DFT results

Crystal, Case, Functional, Remark, Result
InAs (F-43m) with Sb on 3.12% of the As sites (5.6×10²⁰ cm⁻³), "periodic array of neutral dopants, at the undoped r2SCAN+rVV10 lattice, no spin-orbit coupling", LAK on r2SCAN geometries, not checked against measurements, "electron–dopant coupling strength (RMS matrix element × cell volume, Δk = 0.90 Å⁻¹, 1.27 eV from the CB edge) 60 eV Å³"
"Si_Mg-doped MgZnO2 (Pmc21) at 6.25% site fraction, 1.3×10²¹ Si/cm³", "ordered alloy, periodic array of neutral dopants, at the undoped r2SCAN lattice, no spin-orbit coupling", DFT-r2SCAN, not checked against measurements, "electron–dopant coupling strength (RMS matrix element × cell volume, Δk = 0.74 Å⁻¹, 1.26 eV from the CB edge) 48 eV Å³"
"P-doped ZnO (P63mc, 6.25% of Zn sites substituted, 2.6×10²¹ cm⁻³)", "periodic array of neutral dopants, at the undoped r2SCAN lattice, site symmetry m, no spin-orbit coupling", HSE06 on r2SCAN geometries, not checked against measurements, "electron–dopant coupling strength (RMS matrix element × cell volume, Δk = 0.60 Å⁻¹, 1.05 eV from the CB edge) 200 eV Å³"
2H-MoTe2 (P63/mmc) with Re on 2% of the Mo sites (2.6×10²⁰ cm⁻³), "bulk layered crystal, periodic array of neutral dopants, at the undoped r2SCAN+rVV10 lattice, site symmetry mm2, no spin-orbit coupling", LAK on r2SCAN+rVV10 geometries, "not checked against measurements; another form is close in energy, and other methods may prefer it", "electron–dopant coupling strength (RMS matrix element × cell volume, Δk = 0.71 Å⁻¹, 0.00 eV from the CB edge) 27 eV Å³"
InSb (F-43m) with Si on 3.12% of the In sites (4.5×10²⁰ cm⁻³), "periodic array of neutral dopants, at the undoped r2SCAN+rVV10 lattice, no spin-orbit coupling", DFT-r2SCAN, not checked against measurements; the doped cell's gap is inverted, "electron–dopant coupling strength (RMS matrix element × cell volume, Δk = 0.83 Å⁻¹, 0.74 eV from the CB edge) 230 eV Å³"